Computed values

[HSE06] AuAsO₄(100) (I4̄, no. 82), t_film = 12.1 Å: ionization energy = 9.09 eV
[r2SCAN] PdF₄, (100) film, ca. 12 Å thick, outermost fluorine exchanged for bromine: ionization energy = 7.78 eV
[rev-vdW-DF2] LuYO₄, (010) film, thickness: approx. 7 Å, indexing: ordered cell, substitution: La for outermost Lu: ionization energy = 4.04 eV
[LDA] Cs3H2F (I4/mmm), (100) surface, 8.7 Å film: ionization energy = 2.55 eV
[HSE06] orthorhombic CaVO₃(100), t_film = 8.0 Å: ionization energy = 5.36 eV
[vdW-DF3-opt1] YAgS₂(112̄0) (P3m1, no. 156), t_film = 6.0 Å: ionization energy = 5.25 eV
[BLYP] Rb₂NaP(101̄0) (P6₃/mmc, no. 194), t_film = 13.7 Å: ionization energy = 1.16 eV
[vdW-DF3-opt2] ordered BaSe₀.₅Te₀.₅(112̄0) (R3̄m, no. 166), t_film = 19.0 Å: ionization energy = 4.17 eV
[MGGAC] CsYSnCl₆(112̄0) (P312, no. 149), t_film = 10.8 Å: ionization energy = 6.74 eV
[SG4] tetragonal KBH₄(100), t_film = 7.0 Å: ionization energy = 6.16 eV
[SCAN+rVV10] KMgSbCl₆(112̄0) (P312, no. 149), t_film = 13.4 Å: ionization energy = 7.05 eV
[r2SCAN+rVV10] GeS, sheet (remark: doubtful): ionization energy = 6.75 eV